First-principles data

[r2SCAN+rVV10] P6_3/mmc PtSn (10-11)/P4_2/mnm TiO2 (100) interface (remark: this method failed a lab check: work of separation): interfacial work of separation = 0.673 J m⁻²
[DFT (r2SCAN)] TaNiB in Pnma: minimum coincidence cell area A_min on GaN(0001) for misfit up to 2% = 114 Å², misfit strain for the best simple lattice match to GaN(0001) = 5.4 %